When Ni3Co6NbTi2 [R3m, no. 160] is calculated with MS-PBEl, the electronic density of states near the Fermi level (within about 0.4 eV) is 0.865 states/eV per atom. We ran DFT (r2SCAN) on Au4Zn2Al [I4/mmm] (+1.6% biaxial strain in the (001) plane) and found that its a-axis lattice constant is 6.104 angstrom, its c-axis lattice parameter is 6.440 angstrom, its ρ_calc is 13.09 g cm⁻³, its mean distance to the closest neighbouring atom is 2.692 angstrom, its shortest bond length from Zn to its first coordination sphere is 2.692 angstrom and its distance from zinc to the furthest atom in its first coordination sphere is 2.692 angstrom.